We ran PBEsol on a (110) slab of intermetallic Ti<sub>3</sub>VFe<sub>4</sub> in P4/mmm (10.2 Å film) and found that its mean distance to the nearest neighbour is 2.413 Å, its distance between the film's outermost nuclei is 8.406 Å and its shortest distance between two atoms is 2.252 Å.